Calculations on CdS in P6_3mc with PBE yield a formation energy of -0.64 eV atom⁻¹. As measured, CdS (ZnS type) has a formation enthalpy of -162 kJ/mol.
With PBEsol, we obtain for theta-Al2O3 (remark: doubtful: it includes the strain energy of another functional's geometry) a formation energy of -3.02 eV atom⁻¹. In the lab, Al2O3 (α, R-3c) shows a formation enthalpy of -1675.7 kJ/mol.
With r2SCAN, we obtain for GaAl4P5 in Imm2 (remark: doubtful: it includes the strain energy of another functional's geometry) a formation energy of -0.70 eV atom⁻¹.
With PBE, we obtain for Ca2TiSnO6 in Pmm2 a formation energy of -2.60 eV atom⁻¹.